When a neutral magnesium-on-zinc antisite defect (Mg_Zn) (site 3 of 4) in trigonal MgCdZn4S6 (space group P3m1) (supercell of 36 atoms) is calculated with r2SCAN+D3(BJ), the computed largest gap near EF is 2.312 eV and the computed HOMO-LUMO gap is 2.312 eV.
We ran DD-r2SCANH on selenium-site tellurium (Te_Se) in wurtzite zinc(II) selenide (1 out of 18) and found that its computed largest gap near EF is 2.801 eV and its computed HOMO-LUMO gap is 2.801 eV. Experimentally, undoped ZnSe (wurtzite, P63mc) has a band gap of 2.8 eV (0 K, direct).
When a neutral Cd-on-Zn antisite (site 3 of 5) in Mg2CdZn5O8 (space group P3m1) (64-atom cell) is calculated with r2SCAN+D3(BJ)-ATM, the computed largest gap near EF is 0.538 eV and the computed HOMO-LUMO gap is 0.538 eV.
When HMnOCl (space group Cmc21) is calculated with HISS, the computed largest gap near EF is 5.411 eV, the computed HOMO-LUMO gap is 5.411 eV and the highest spin moment of any atom is 4.456 μ_B.
We ran HSE06 on orthorhombic Cd6STe5 (space group C222) and found that its computed largest gap near EF is 1.476 eV and its computed HOMO-LUMO gap is 1.476 eV.
When a neutral zinc monovacancy (V_Zn) (next to 1 S, 1 Se and 2 Te) in orthorhombic Zn8SSeTe6 (space group Pmm2) (supercell of 32 atoms) is calculated with LDA, the computed largest gap near EF is 1.255 eV and the computed HOMO-LUMO gap is 0.000 eV.
We ran SCAN0 on aluminum-site molybdenum (Mo_Al) in aluminum antimonide (1 out of 16) (remark: doubtful) and found that its computed largest gap near EF is 1.679 eV and its computed HOMO-LUMO gap is 1.679 eV. Experimentally, undoped AlSb (zincblende, F-43m) has a band gap of 1.62 eV.
When a neutral aluminum-on-gallium antisite defect (Al_Ga) (site 3 of 3) in monoclinic In2Ga3AlSb6 (space group Pm) (supercell of 24 atoms) is calculated with HSE06, the computed largest gap near EF is 0.663 eV and the computed HOMO-LUMO gap is 0.663 eV.